Crystal & Space group & Method & Remark & Result \\
\hline
monoclinic Mo$_4$Pd$_5$Pt$_3$ & C2, #5 & r²SCAN & - & mean atomic volume 15.0 Å³/atom \\
monoclinic Li$_2$MgSiS$_2$Te$_2$ & C2, #5 & PBEsol & - & mean atomic volume 24.2 Å³/atom \\
hexagonal Cd$_6$Se$_5$S & P$\bar{6}$2m, #189 & r²SCAN & - & theoretical electronic band gap 0.55 eV \\
tetragonal TiNi$_5$Cu$_2$ & I4/mmm, #139 & r2SCAN+rVV10 & doubtful: the average over energy may be far from the value at the Fermi level itself, and can even change the other way & DOS within ~0.2 eV of E$_F$ 0.687 states/eV per atom \\